DFT results

magnesium copper silver iodide MgCuAgI4 (Ama2) | PBEsol | energy of formation -0.69 eV per atom
MoAlGe (I4mm) | PBEsol | energy of formation -0.24 eV per atom